Computed values

1. Cs2Tl3I2Br3 in C2/m: DD-RSH-CAM calculated band gap 4.6 eV
2. KLiTlAs in R3m, #160, cell parameters taken from KLiTlSb: LDA calculated band gap 0.3 eV
3. In2Al6Sb5As3 in P3m1, #156, -1% isotropic strain within the (0001) plane: HSE06 calculated band gap 0.4 eV
4. Ta2ZrS2Se4 in P3m1, #156: HSE03 calculated band gap 0.0 eV
5. Ga3B3As4Bi2 in P3m1, #156: HSE06 (remark: doubtful: the step to a band edge, which was taken from another method's bands, may not hold here) calculated band gap 0.2 eV
6. AlB2-type chromium diboride in P6/mmm, #191: vdW-DF2 calculated band gap 0.0 eV; vs lab value: band gap = 0 eV (a metal, no gap)
7. RuPt4NiSi4 in Amm2, #38, +0.5% uniaxial strain parallel to [100]: r²SCAN calculated band gap 0.0 eV
8. SrCa2Cr3Ni3P6 in F222, #22, at a pressure of 9 GPa: M06-SX calculated band gap 0.0 eV